Computed values

## AuPt (P4/nmm, tetragonal)
HISS results
remark: doubtful: it includes the strain energy of another functional's geometry
relative energy E_rel vs. the CuPt-type polymorph: 5.78 meV/atom